Calculated properties

formula & symmetry & system & functional & remark & formation enthalpy [eV per atom] \\
\hline
monoclinic Ti6CrAl5 & #10 & - & r2SCAN-L & doubtful: it includes the strain energy of another functional's geometry & -0.34 \\
Cu3AsSeS3 & Amm2 & - & vdW-DF2 & doubtful: it includes the strain energy of another functional's geometry & -0.16 \\
monoclinic Ag2Sb2MnTe6 & #12 & - & PBEsol & - & -0.07 \\
orthorhombic Ir3SiO8 & #71 & - & r²SCAN & - & -1.35 \\
TiCu5As & P4/mmm & - & optPBE-vdW & doubtful: it includes the strain energy of another functional's geometry & 0.12 \\
Hf2Ga3Si & Fddd & - & r²SCAN & - & -0.27 \\
orthorhombic Hf3NiN & #63 & - & HSE06 & - & -1.03 \\
Cr2TaNbC4 & R3m & R3m order with 30% unlike pairs & r²SCAN & - & -0.32 \\